{"formula": "hexagonal SrP (10-10)/cubic InP (110) interface", "xc": "r2SCAN+rVV10", "ideal work of separation (W_sep) [J/m^2]": 1.14, "shortest nearest-neighbour distance across the interface [Å]": 2.29, "interface dipole potential [eV]": -2.01}
{"formula": "fcc Ni (100)/monoclinic InTaO4 (11-1) interface", "xc": "r2SCAN+rVV10", "remark": "this method failed a lab check: work of separation", "ideal work of separation (W_sep) [J/m^2]": 1.88}
{"formula": "Cmcm TiSi2(021) on R-3m KDyS2(10-14), fit 2", "xc": "r2SCAN+rVV10", "remark": "this method failed a lab check: work of separation", "ideal work of separation (W_sep) [J/m^2]": 0.603}
{"formula": "pyrochlore Gd2Ti2O7 (100)/cubic spinel ZnAl2S4 (100) interface, coincidence cell 2", "xc": "r2SCAN+rVV10", "ideal work of separation (W_sep) [J/m^2]": 1.47, "shortest nearest-neighbour distance across the interface [Å]": 1.79, "interface dipole potential [eV]": -2.92}
{"formula": "trigonal ZrS2 (0001)/hexagonal WSe2 (0001) interface", "xc": "r2SCAN+rVV10", "ideal work of separation (W_sep) [J/m^2]": 0.277, "shortest nearest-neighbour distance across the interface [Å]": 3.50, "interface dipole potential [eV]": 0.244}
{"formula": "rhombohedral CaCN2 (01-12)/B1 LiF (100) interface", "xc": "r2SCAN+rVV10", "ideal work of separation (W_sep) [J/m^2]": 0.566, "shortest nearest-neighbour distance across the interface [Å]": 2.19, "interface dipole potential [eV]": 0.231}
{"formula": "monoclinic TaSb2 (20-1)/monoclinic NbSb2 (20-1) interface", "xc": "r2SCAN+rVV10", "ideal work of separation (W_sep) [J/m^2]": 2.02, "shortest nearest-neighbour distance across the interface [Å]": 2.80, "ΔΦ (TaSb2 relative to NbSb2) [eV]": 0.0409}
{"formula": "rhombohedral Y2C (0001)/hexagonal AlN (0001)A interface", "xc": "r2SCAN+rVV10", "remark": "this method failed a lab check: work of separation", "ideal work of separation (W_sep) [J/m^2]": 2.79}